Formula	Symmetry	Case	Functional	Surface energy [J/m2]
LaCu3Ti4O12	Im-3, #204	(301)-oriented surface	r2SCAN meta-GGA	1.27
eta-carbide-type Ti4Ir2O	-	(110)-oriented surface	r2SCAN meta-GGA	2.29
HoPd2Ge	Pnma, #62	(101)-oriented surface	r2SCAN meta-GGA	1.35
Y5Os4Ge10	P4/mbm, #127	(310)-oriented surface	r2SCAN meta-GGA	1.43
Ti5Ta3Al2B8C2	P63/mmc	(0001) surface	r2SCAN meta-GGA	2.43
CoRuSiP	Pmn21, #31	(101)-oriented surface, spin polarization neglected	r2SCAN meta-GGA	1.89
SrCaMgTeO6	Pc	(110) surface	r2SCAN meta-GGA	1.48
Na4Cu2Te2S	Cmcm, #63	(311)-oriented surface	r2SCAN meta-GGA	0.14
BaHfTe2	P63/mmc, #194	(10-11)-oriented surface	r²SCAN+rVV10	0.51
Hf6N5	C2/m, #12	(131)-oriented surface	r2SCAN meta-GGA	1.63
La3SnC	Pnma, #62	(101)-oriented surface	r2SCAN meta-GGA	0.81
Sr2SnSe4	Ama2, #40	(001)-oriented surface	r²SCAN+rVV10	0.51